DFT results

ωB97M-V/SMD//B3LYP-D4 run on fourth transition state in the aqueous cleavage of the Si-N bond of SiF2-NH in the ring SiF2NH(SiH2NH)3 (a cluster model of silicon nitride) by HF, 3 further explicit waters, etchant at 1 mol/L, associative path; at this point: 3 H transfers finished: bond order (Wiberg) of the Si–N linkage to the departing fragment = 0.58, intrinsic atomic orbital partial charge on the central silicon atom = 1.88 e, charge of the departing N atom in the intrinsic atomic orbital basis = -1.14 e
ωB97M-V/SMD//B3LYP-D4 run on fourth transition state in the aqueous cleavage of the Si-N bond of Si(NH2)2(OH)-NH2 (a cluster model of silicon nitride) by HF with HCl, 3 further explicit waters, etchant at 1 mol/L, its parts already together, associative path; at this point: Si-F forms finished: bond order (Wiberg) of the Si–N linkage to the departing fragment = 0.52, intrinsic atomic orbital partial charge on the central silicon atom = 1.82 e, charge of the departing N atom in the intrinsic atomic orbital basis = -0.78 e, Wiberg index for the partially formed Si-F bond = 0.10
ωB97M-V/SMD//B3LYP-D4 run on the second transition state in the aqueous cleavage of the Si-N bond of SiF3-NHCH3 (a cluster model of SiCN) by OH⁻, 3 further explicit waters, etchant at 1 mol/L, associative path; at this point: 2 H transfers finished: bond order (Wiberg) of the Si–N linkage to the departing fragment = 0.83, intrinsic atomic orbital partial charge on the central silicon atom = 1.96 e, charge of the departing N atom in the intrinsic atomic orbital basis = -0.88 e
ωB97M-V/SMD//B3LYP-D4 run on the first intermediate in the aqueous cleavage of the Si-N bond of Si(CH2SiH3)(OH)2-NHSiH3 (a cluster model of SiCN) by HO2⁻ (keeping its O-O bond), 3 further explicit waters, etchant at 1 mol/L, associative path; at this point: adduct finished: bond order (Wiberg) of the Si–N linkage to the departing fragment = 0.74, intrinsic atomic orbital partial charge on the central silicon atom = 1.71 e, charge of the departing N atom in the intrinsic atomic orbital basis = -1.17 e
ωB97M-V/SMD//B3LYP-D4 run on TS1 of aqueous Si-N scission by HF2⁻ (silicon nitride modeled as the cluster Si(NH2)2(OH)-NHSiH3), 2 further explicit waters, etchant at 1 mol/L, associative path; at this point: Si-F forms finished: bond order (Wiberg) of the Si–N linkage to the departing fragment = 0.81, intrinsic atomic orbital partial charge on the central silicon atom = 1.81 e, charge of the departing N atom in the intrinsic atomic orbital basis = -1.18 e, Wiberg index for the partially formed Si-F bond = 0.17
ωB97M-V/SMD//B3LYP-D4 run on fifth transition state in the aqueous cleavage of the Si-N bond of Si(NH2)3-NHSi(OH)3 (a cluster model of silicon nitride) by HF with H3O⁺, 3 further explicit waters, etchant at 1 mol/L, its parts already together, associative path; at this point: H transfer finished: bond order (Wiberg) of the Si–N linkage to the departing fragment = 0.54, intrinsic atomic orbital partial charge on the central silicon atom = 1.79 e, charge of the departing N atom in the intrinsic atomic orbital basis = -1.04 e
ωB97M-V/SMD//B3LYP-D4 run on the fifth intermediate in the aqueous cleavage of the Si-N bond of SiF3-N(SiH3)2 (a cluster model of silicon nitride) by H2O2 (keeping its O-O bond), 3 further explicit waters, etchant at 1 mol/L, associative path; at this point: adduct finished: bond order (Wiberg) of the Si–N linkage to the departing fragment = 0.44, intrinsic atomic orbital partial charge on the central silicon atom = 1.92 e, charge of the departing N atom in the intrinsic atomic orbital basis = -1.08 e
ωB97M-V/SMD//B3LYP-D4 run on second transition state in the aqueous cleavage of the Si-N bond of Si(OPO(OH)2)(OH)2-NHSiH3 (a cluster model of nitride in phosphoric acid) by F⁻ with NH4⁺, 3 further explicit waters, etchant at 1 mol/L, its parts already together, associative path; at this point: Si-N breaks finished: bond order (Wiberg) of the Si–N linkage to the departing fragment = 0.07, intrinsic atomic orbital partial charge on the central silicon atom = 1.98 e, charge of the departing N atom in the intrinsic atomic orbital basis = -1.01 e
ωB97M-V/SMD//B3LYP-D4 run on fifth transition state in the aqueous cleavage of the Si-N bond of Si(NH2)F2-NHSiH3 (a cluster model of silicon nitride) by H2F3⁻, 3 further explicit waters, etchant at 1 mol/L, associative path; at this point: Si-N breaks finished: bond order (Wiberg) of the Si–N linkage to the departing fragment = 0.05, intrinsic atomic orbital partial charge on the central silicon atom = 2.00 e, charge of the departing N atom in the intrinsic atomic orbital basis = -1.02 e
ωB97M-V/SMD//B3LYP-D4 run on the second transition state in the aqueous cleavage of the Si-N bond of Si(OH)3-NHSi(OH)3 (a cluster model of silicon nitride) by HO2⁻ (keeping its O-O bond), 3 further explicit waters, etchant at 1 mol/L, associative path; at this point: H transfer finished: bond order (Wiberg) of the Si–N linkage to the departing fragment = 0.49, intrinsic atomic orbital partial charge on the central silicon atom = 1.83 e, charge of the departing N atom in the intrinsic atomic orbital basis = -1.09 e
ωB97M-V/SMD//B3LYP-D4 run on TS-1 of the aqueous Si–N bond cleavage of Si(OH)3–NHSi(OH)3 (cluster representing Si3N4) by HF2⁻ with NH4⁺, 3 further explicit waters, etchant at 1 mol/L, its parts already together, associative path; at this point: Si-F forms finished: bond order (Wiberg) of the Si–N linkage to the departing fragment = 0.74, intrinsic atomic orbital partial charge on the central silicon atom = 1.87 e, charge of the departing N atom in the intrinsic atomic orbital basis = -1.22 e, Wiberg index for the partially formed Si-F bond = 0.20
ωB97M-V/SMD//B3LYP-D4 run on intermediate in the aqueous cleavage of the Si-N bond of Si(NH2)(OH)2-NH2 (a cluster model of silicon nitride) by HF2⁻ with NH4⁺, 3 further explicit waters, etchant at 1 mol/L, its parts already together, associative path; at this point: adduct finished: bond order (Wiberg) of the Si–N linkage to the departing fragment = 0.42, intrinsic atomic orbital partial charge on the central silicon atom = 1.85 e, charge of the departing N atom in the intrinsic atomic orbital basis = -0.77 e, new-bond Si–F Wiberg index = 0.48
ωB97M-V/SMD//B3LYP-D4 run on TS-1 of the aqueous Si–N bond cleavage of Si(NH2)F2–N(SiH3)2 (cluster representing Si3N4) by HF2⁻ with NH4⁺, 3 further explicit waters, etchant at 1 mol/L, its parts already together, associative path; at this point: Si-F forms and H transfer finished: bond order (Wiberg) of the Si–N linkage to the departing fragment = 0.78, intrinsic atomic orbital partial charge on the central silicon atom = 1.92 e, charge of the departing N atom in the intrinsic atomic orbital basis = -1.34 e, Wiberg index for the partially formed Si-F bond = 0.13
ωB97M-V/SMD//B3LYP-D4 run on fourth transition state in the aqueous cleavage of the Si-N bond of Si(OH)F2-NHSiH3 (a cluster model of silicon nitride) by HO2⁻ (keeping its O-O bond), 3 further explicit waters, etchant at 1 mol/L, associative path; at this point: Si-N breaks finished: bond order (Wiberg) of the Si–N linkage to the departing fragment = 0.24, intrinsic atomic orbital partial charge on the central silicon atom = 1.93 e, charge of the departing N atom in the intrinsic atomic orbital basis = -0.96 e
ωB97M-V/SMD//B3LYP-D4 run on TS1 of aqueous Si-N scission by HF2⁻ (silicon nitride modeled as the cluster Si(NH2)3-NH2), 1 further explicit water, etchant at 1 mol/L, associative path; at this point: Si-F forms finished: bond order (Wiberg) of the Si–N linkage to the departing fragment = 0.53, intrinsic atomic orbital partial charge on the central silicon atom = 1.76 e, charge of the departing N atom in the intrinsic atomic orbital basis = -0.81 e, Wiberg index for the partially formed Si-F bond = 0.15
ωB97M-V/SMD//B3LYP-D4 run on second transition structure in the reaction where the OH⁻ anion cleaves the Si–N bond of SiF3–NHSiH3 (a molecular model of silicon nitride) in water, 2 further explicit waters, etchant at 1 mol/L, associative path; at this point: H transfer finished: bond order (Wiberg) of the Si–N linkage to the departing fragment = 0.50, intrinsic atomic orbital partial charge on the central silicon atom = 1.98 e, charge of the departing N atom in the intrinsic atomic orbital basis = -1.05 e
ωB97M-V/SMD//B3LYP-D4 run on TS3 (Si–N hydrolysis assisted by NH3, Si nitride model cluster Si(NH2)F2-NHSiH3, aqueous phase), 3 further explicit waters, etchant at 1 mol/L, associative path; at this point: Si-O forms finished: bond order (Wiberg) of the Si–N linkage to the departing fragment = 0.73, intrinsic atomic orbital partial charge on the central silicon atom = 1.89 e, charge of the departing N atom in the intrinsic atomic orbital basis = -1.21 e, Wiberg index for the partially formed Si-O bond = 0.07
ωB97M-V/SMD//B3LYP-D4 run on third transition state in the aqueous cleavage of the Si-N bond of Si(NH2)2(OH)-NH2 (a cluster model of silicon nitride) by H3PO4 with H3O⁺, 3 further explicit waters, etchant at 1 mol/L, its parts already together, associative path; at this point: Si-O forms finished: bond order (Wiberg) of the Si–N linkage to the departing fragment = 0.54, intrinsic atomic orbital partial charge on the central silicon atom = 1.83 e, charge of the departing N atom in the intrinsic atomic orbital basis = -0.77 e, Wiberg index for the partially formed Si-O bond = 0.05
ωB97M-V/SMD//B3LYP-D4 run on the first transition state in the aqueous cleavage of the Si-N bond of Si(SiH3)3-NHSiH3 (a cluster model of silicon-rich nitride) by F⁻, 3 further explicit waters, etchant at 1 mol/L, associative path; at this point: Si-F forms finished: bond order (Wiberg) of the Si–N linkage to the departing fragment = 0.77, intrinsic atomic orbital partial charge on the central silicon atom = 0.56 e, charge of the departing N atom in the intrinsic atomic orbital basis = -1.13 e, Wiberg index for the partially formed Si-F bond = 0.18
ωB97M-V/SMD//B3LYP-D4 run on the intermediate in the aqueous cleavage of the Si-N bond of Si(NHSiH3)2(NH2)-NH2 (a cluster model of silicon nitride) by HF2⁻ with NH4⁺, 3 further explicit waters, etchant at 1 mol/L, its parts already together, associative path; at this point: adduct finished: bond order (Wiberg) of the Si–N linkage to the departing fragment = 0.43, intrinsic atomic orbital partial charge on the central silicon atom = 1.75 e, charge of the departing N atom in the intrinsic atomic orbital basis = -0.77 e, new-bond Si–F Wiberg index = 0.45
ωB97M-V/SMD//B3LYP-D4 run on intermediate in the aqueous cleavage of the Si-N bond of Si(CH2SiH3)(OH)2-NHSiH3 (a cluster model of SiCN) by HF with HCl, 3 further explicit waters, etchant at 1 mol/L, its parts already together, associative path; at this point: adduct finished: bond order (Wiberg) of the Si–N linkage to the departing fragment = 0.36, intrinsic atomic orbital partial charge on the central silicon atom = 1.80 e, charge of the departing N atom in the intrinsic atomic orbital basis = -0.95 e, new-bond Si–F Wiberg index = 0.51
ωB97M-V/SMD//B3LYP-D4 run on second intermediate species in Si–N bond rupture via H3PO4 attack on Si(NHSiH3)(NH2)2-NH2 (a molecular model of silicon nitride) in water, 3 further explicit waters, etchant at 1 mol/L, associative path; at this point: adduct finished: bond order (Wiberg) of the Si–N linkage to the departing fragment = 0.75, charge of the departing N atom in the intrinsic atomic orbital basis = -0.99 e, new-bond Si–O Wiberg index = 0.42
ωB97M-V/SMD//B3LYP-D4 run on TS1 (aqueous Si–N cleavage by OH⁻, SiF3-NHSi(CH3)3 cluster model of SiCN), 3 further explicit waters, etchant at 1 mol/L, associative path; at this point: Si-O forms and H transfer finished: bond order (Wiberg) of the Si–N linkage to the departing fragment = 0.90, intrinsic atomic orbital partial charge on the central silicon atom = 2.02 e, charge of the departing N atom in the intrinsic atomic orbital basis = -1.21 e, Wiberg index for the partially formed Si-O bond = 0.11
ωB97M-V/SMD//B3LYP-D4 run on third saddle point along the aqueous-phase hydrolysis of the Si-N bond of the SiF3-N(SiH3)2 cluster (silicon nitride model), 2 further explicit waters, in pure water, associative path; at this point: Si-O breaks and H transfer finished: bond order (Wiberg) of the Si–N linkage to the departing fragment = 0.70, intrinsic atomic orbital partial charge on the central silicon atom = 1.96 e, charge of the departing N atom in the intrinsic atomic orbital basis = -1.35 e
ωB97M-V/SMD//B3LYP-D4 run on sixth transition state in the aqueous cleavage of the Si-N bond of Si(NH2)F2-NHSiH3 (a cluster model of silicon nitride) by HF with H3PO4, 3 further explicit waters, etchant at 1 mol/L, its parts already together, associative path; at this point: Si-N breaks and H transfer finished: bond order (Wiberg) of the Si–N linkage to the departing fragment = 0.05, intrinsic atomic orbital partial charge on the central silicon atom = 2.00 e, charge of the departing N atom in the intrinsic atomic orbital basis = -1.02 e
ωB97M-V/SMD//B3LYP-D4 run on initial intermediate of acidic (H3O⁺) hydrolysis of the Si-N bond in the silicon nitride cluster Si(NH2)3-NH2 in water, 4 further explicit waters, etchant at 1 mol/L, associative path; at this point: adduct (remark: a structure keeps a stray imaginary mode) finished: bond order (Wiberg) of the Si–N linkage to the departing fragment = 0.83, intrinsic atomic orbital partial charge on the central silicon atom = 1.72 e, charge of the departing N atom in the intrinsic atomic orbital basis = -1.04 e, new-bond Si–O Wiberg index = 0.42
ωB97M-V/SMD//B3LYP-D4 run on first saddle point for aqueous hydrolysis of the Si-N bond of SiF3-N(SiH3)2, a cluster model of silicon nitride, by water, no further explicit waters, etchant at 1 mol/L, associative path; at this point: Si-O forms finished: bond order (Wiberg) of the Si–N linkage to the departing fragment = 0.80, intrinsic atomic orbital partial charge on the central silicon atom = 2.02 e, charge of the departing N atom in the intrinsic atomic orbital basis = -1.35 e, Wiberg index for the partially formed Si-O bond = 0.19
ωB97M-V/SMD//B3LYP-D4 run on second intermediate in the aqueous cleavage of the Si-N bond of SiF3-N(SiH3)2 (a cluster model of silicon nitride) by water, 1 further explicit water, in pure water, associative path; at this point: adduct finished: bond order (Wiberg) of the Si–N linkage to the departing fragment = 0.40, intrinsic atomic orbital partial charge on the central silicon atom = 2.00 e, charge of the departing N atom in the intrinsic atomic orbital basis = -1.10 e, new-bond Si–O Wiberg index = 0.77
ωB97M-V/SMD//B3LYP-D4 run on second intermediate formed when F⁻ cleaves the Si–N bond of the silicon nitride cluster model Si(NH2)3–NH2 in water, 4 further explicit waters, etchant at 1 mol/L, associative path; at this point: adduct finished: bond order (Wiberg) of the Si–N linkage to the departing fragment = 0.71, intrinsic atomic orbital partial charge on the central silicon atom = 1.76 e, charge of the departing N atom in the intrinsic atomic orbital basis = -1.02 e, new-bond Si–F Wiberg index = 0.47
ωB97M-V/SMD//B3LYP-D4 run on the first intermediate in the aqueous cleavage of the Si-N bond of Si(NHSiH3)2(NH2)-NHSiH3 (a cluster model of silicon nitride) by HF with HCl, 3 further explicit waters, etchant at 1 mol/L, its parts already together, associative path; at this point: adduct finished: bond order (Wiberg) of the Si–N linkage to the departing fragment = 0.77, intrinsic atomic orbital partial charge on the central silicon atom = 1.75 e, charge of the departing N atom in the intrinsic atomic orbital basis = -1.18 e, new-bond Si–F Wiberg index = 0.43
ωB97M-V/SMD//B3LYP-D4 run on third saddle point on the path by which H3PO4 cleaves the Si–N bond of the silicon nitride model compound SiF3-NHSiH3 in water, 4 further explicit waters, etchant at 1 mol/L, associative path; at this point: Si-O forms finished: bond order (Wiberg) of the Si–N linkage to the departing fragment = 0.48, intrinsic atomic orbital partial charge on the central silicon atom = 2.00 e, charge of the departing N atom in the intrinsic atomic orbital basis = -0.95 e, Wiberg index for the partially formed Si-O bond = 0.07
ωB97M-V/SMD//B3LYP-D4 run on first intermediate in silicon nitride wet etching, modeled as aqueous Si-N hydrolysis of the Si(OH)3-NHSiF3 cluster with assistance from H3PO4, 3 further explicit waters, etchant at 1 mol/L, associative path; at this point: adduct finished: bond order (Wiberg) of the Si–N linkage to the departing fragment = 0.39, intrinsic atomic orbital partial charge on the central silicon atom = 1.86 e, charge of the departing N atom in the intrinsic atomic orbital basis = -1.00 e